Simulation summary

1. (100) tetragonal Rb2SiH5F surface (space group I4mm), 11.4 Å film: LDA VBM depth below vacuum 4.36 eV
2. tetragonal copper molybdenum selenide Cu2MoSe4 (space group I-42m), 2D form, 3 layers: HSE06 VBM depth below vacuum 5.86 eV
3. (11-20) rhombohedral lead cadmium tin selenide Pb2CdSnSe4 surface (space group R3m), 8.4 Å film: HSE12 VBM depth below vacuum 5.17 eV
4. orthorhombic chromium(III) oxide chloride (space group Pmmn), 2D form, 2 layers: rev-vdW-DF2 VBM depth below vacuum 5.79 eV
5. (100) monoclinic rubidium silver mercury telluride RbAgHgTe2 surface (space group C2/m), 6.9 Å film: r2SCAN VBM depth below vacuum 4.09 eV
6. (11-20) rhombohedral HgZn4S2Te3 surface (space group R3m), 4.1 Å film: HSE06 VBM depth below vacuum 6.14 eV
7. (100) tetragonal Cs2TiBr5I surface (space group I4mm), 3.8 Å film: HSE06 VBM depth below vacuum 6.64 eV
8. (110) triclinic cesium tin sulfide CsSnS3 surface (space group P-1), 14.4 Å film: HSE06 VBM depth below vacuum 5.85 eV
9. (100) orthorhombic cadmium mercury telluride Cd2HgTe3 surface (space group Pmn21), 9.2 Å film: r2SCAN+D3(BJ)-ATM VBM depth below vacuum 5.39 eV
10. CaSb2F12, 2D form: SOGGA VBM depth below vacuum 10.61 eV
11. (110) orthorhombic lanthanum cobalt carbide LaCoC2 surface (space group Amm2), 11.8 Å film: PBEsol VBM depth below vacuum 3.09 eV
12. bowieite (dirhodium trisulfide), (010) facet, 11.9 Å film: r2SCAN VBM depth below vacuum 5.66 eV
13. HNiOCl (space group P63mc), (11-20) surface, 8.3 Å film: SOGGA VBM depth below vacuum 6.03 eV
14. (110) orthorhombic indium gallium phosphide InGaP2 surface (space group Pmc21), 10.3 Å film: PBEsol VBM depth below vacuum 5.19 eV
15. rhombohedral Mo4Se7S (space group R3m), 2D form, 2 layers: r2SCAN+rVV10 (remark: doubtful) VBM depth below vacuum 5.30 eV
16. (001) tetragonal CsO4Br surface (space group I41/amd), 7.4 Å film: PBEsol VBM depth below vacuum 7.29 eV
17. In4P3As, thin film exposing the (11-20) face, about 10 Å thick ({110} on the underlying cubic axes): BEEF-vdW VBM depth below vacuum 5.36 eV
18. (10-10) trigonal gallium aluminum phosphide GaAl2P3 surface (space group P31m), 17.3 Å film: r2SCAN VBM depth below vacuum 5.78 eV
19. (10-10) trigonal cesium potassium sodium telluride CsKNa2Te2 surface (space group P-3m1), 18.5 Å film: SCAN VBM depth below vacuum 4.17 eV
20. Pt3TeSe5 (space group R3), sheet, 2 layers: LDA (remark: doubtful) VBM depth below vacuum 5.29 eV
21. (100) monoclinic In4AlP2Sb3 surface (space group C2), 19.5 Å film: r2SCAN VBM depth below vacuum 4.52 eV
22. ScCuOS (space group P4/nmm), (100) surface, 3.6 Å film: r2SCAN VBM depth below vacuum 4.57 eV
23. SrCuInSe3 (space group P21/m), (010) surface, 10.1 Å film: r2SCAN+D3(BJ)-ATM VBM depth below vacuum 5.09 eV
24. monoclinic PtSSe (space group C2/m), 2D form, 4 layers: HSE06+D3 VBM depth below vacuum 5.66 eV